r2SCAN predicts that CdClF (space group P4/nmm, #129) has a static dielectric constant κ of 18.7.

r2SCAN gives scheelite-type PbWO4 (space group I41/a) a static dielectric constant κ of 23.9. When it is measured, the static permittivity is 21.4 (ceramic, microwave frequency).